Computed values

When a neutral vanadium antisite on the magnesium site in Mg3O4V (space group Pm-3m) (32-atom supercell, referenced to the pure elements) is calculated with HSE06 (remark: doubtful: it includes the strain energy of another functional's geometry), the formation enthalpy is 0.66 eV. We ran HSE06 on a neutral Y-on-Cu antisite in YCr4Cu3O12 (space group Im-3) (40-atom cell) (remark: doubtful) and found that its total magnetic moment per cell is 14 μB and its maximum local spin moment is 2.410 μB. We ran HSE06 on Co2GeLa2Pb3Si2 (space group C2) and found that its V/N is 21.4 Å³/atom. We ran HISS on an ordered Si0.5Ge0.25Sn0.25(110) slab (space group Fmm2) (hydrogen-terminated film, 13.0 Å thick) and found that its calculated band gap Eg is 1.24 eV. We ran r2SCAN on an ordered Hf0.5Zr2.5Ru2(110) slab (space group P4/mmm) (thickness t = 6.9 Å) and found that its electronic DOS in a window of about ±0.2 eV centered on the Fermi energy is 0.861 states/eV per atom. We ran LDA on Al5NiTi (space group Cm) and found that its electronic DOS in a window of about ±0.4 eV centered on the Fermi energy is 0.534 states/eV per atom. When a copper substitutional on niobium in IrNb3 (space group Pm-3n) (1/24 substitution) is calculated with r2SCAN, the lattice parameter a is 5.131 angstrom, the mean distance between the dopant and its 14 nearest neighbours is 2.961 angstrom and the relative change in mean atomic volume is -1.102 %. We ran r2SCAN on a PtRu(110) slab (space group P4/mmm) (thickness t = 9.5 Å) and found that its E_vac − EF is 5.30 eV. We ran SCAN on Ba3InO9Sb2 (space group P-3m1) and found that its electronic DOS in a window of about ±0.4 eV centered on the Fermi energy is 0.054 states/eV per atom. When an Ag5BaZn2(010) slab (space group Immm) (thickness t = 11.4 Å) is calculated with PBEsol, the E_vac − EF is 3.73 eV. When Ti substituting for Nb in NbVMo6 (space group P4/mmm) (1 in 4) is calculated with r2SCAN, the electronic DOS in a window of about ±0.4 eV centered on the Fermi energy is 0.541 states/eV per atom. We ran r2SCAN on a MnNi9Pt2(0001) slab (space group P-3m1) (thickness t = 6.2 Å) and found that its calculated band gap Eg is 0.00 eV.